Computed values

CsRbZn₂P₂ (space group No. 164) by PBEsol → lowest ω_opt(Γ) (< 0 if imaginary) 47.80 cm^-1
Sn₉Si (space group No. 160), +3% equibiaxial strain in (0001) by PET-MAD-S 1.6 (machine-learned potential) → lowest ω_opt(Γ) (< 0 if imaginary) 26.96 cm^-1
Sn2Si3C3 (space group Pm), +1% biaxial strain in the (100) plane, other dimensions held by r²SCAN → lowest ω_opt(Γ) (< 0 if imaginary) 73.05 cm^-1
YIr2GeP (space group I4mm) by PBEsol → lowest ω_opt(Γ) (< 0 if imaginary) 86.18 cm^-1, phonon contribution to the basal-plane electrical resistivity at 300 K 33.25 uOhm cm, e-ph resistivity at 300 K (I ∥ c) 13.17 uOhm cm, total EPC strength λ 0.387, electronic MFP λe (T = 300 K) 8.055 nm
CrB-type YCo (space group No. 63) by PBEsol → lowest ω_opt(Γ) (< 0 if imaginary) 109.1 cm^-1
Na₄LiI₅ (space group No. 71) by PBEsol (remark: doubtful: two programs disagree under PBEsol) → lowest ω_opt(Γ) (< 0 if imaginary) -55.72 cm^-1
CaAl₂C₂ (space group No. 164), under 8 GPa pressure by r²SCAN → lowest ω_opt(Γ) (< 0 if imaginary) 223.5 cm^-1, average lattice thermal conductivity at 300 K 41.33 W m-1 K-1, in-plane (⊥ c) lattice thermal conductivity at 300 K 47.90 W m-1 K-1, c-axis lattice thermal conductivity at 300 K 28.20 W m-1 K-1, isotopically pure lattice thermal conductivity κ_pure at 300 K, averaged over x, y and z 42.70 W m-1 K-1
InSiTe₃ (space group No. 162), +0.8% equibiaxial strain in (0001) by MACE-MPA-0+D3(BJ) (machine-learned potential) → lowest ω_opt(Γ) (< 0 if imaginary) 32.89 cm^-1
niobium monoxide (NbO) (space group No. 166) by LDA+SOC → lowest ω_opt(Γ) (< 0 if imaginary) 269.6 cm^-1
Sc₆O (space group No. 162) by MACE-MPA-0 (machine-learned potential) → lowest ω_opt(Γ) (< 0 if imaginary) 143.8 cm^-1
HfCo₂Cu (space group No. 123) by r²SCAN → lowest ω_opt(Γ) (< 0 if imaginary) 147.2 cm^-1
Ca3GeF2 (space group Cmcm), on the lattice of Ca3SnF2 by PET-MAD-S 1.6 (machine-learned potential) → lowest ω_opt(Γ) (< 0 if imaginary) 79.75 cm^-1